DFT results

Compound & Space group & System & Theory & Result \\
\hline
TiPdAlAs & Pmn21 & -0.8% uniaxial strain along [010] & PET-MAD-S 1.6 (machine-learned potential) & average volume per atom 17.0 Å3/atom \\
Sb$_{2}$SSeI$_{2}$ & - & ultrathin sheet, -1.5% biaxial strain in its plane & PBE+D3(BJ) & mean nearest-neighbor separation 2.754 Å; z$_{max}$ − z$_{min}$ of the atomic positions 11.41 Å; smallest first-neighbour distance of selenium 2.641 Å; distance from selenium to the furthest atom in its first coordination sphere 2.802 Å \\
TiNbGeSi$_{3}$ & C2, no. 5 & +1% uniaxial strain along [100] & PBEsol & calculated bandgap 0.00 eV \\
Sr$_{2}$TiSnO$_{6}$ & Fm-3m, no. 225 & -2.4% uniaxial strain along [110], other dimensions held & PBE & strain energy per atom 7.072 meV atom⁻¹; uniaxial stress (tension positive) -7.179 GPa \\
ZrRuC & P-62m, no. 189 & +2.4% biaxial strain in the (11-20) plane & PET-OMat-S (machine-learned potential) & strain energy per atom 19.23 meV atom⁻¹; half-trace of the in-plane stress tensor (compression negative) 9.739 GPa \\
Fe$_{2}$CoNi & I-4m2, no. 119 & - & PET-OMat-S (machine-learned potential) & heat of formation 0.01 eV/atom \\
dichromium phosphide & I4$_{1}$/amd, no. 141 & on the lattice of Mo2P & PBE & electronic density of states near the Fermi level (within about 0.2 eV) 1.174 states/eV per atom; spin polarization around the Fermi energy 2.37 %; highest spin moment of any atom 2.816 μ_B \\
Si$_{6}$C$_{5}$Ge & P3m1, no. 156 & at 1.5 GPa & rev-vdW-DF2 & a-axis length 3.052 Å; c-axis length 18.00 Å; mass per unit volume 3.445 g/cc; mean nearest-neighbor separation 1.929 Å; smallest first-neighbour distance of carbon 1.873 Å; distance from carbon to the furthest atom in its first coordination sphere 1.906 Å \\